Computed values

compound, space group, functional, volume per atom [Å^3/atom]
MnFe4, R-3m, MACE-MPA-0 (machine-learned potential), 10.7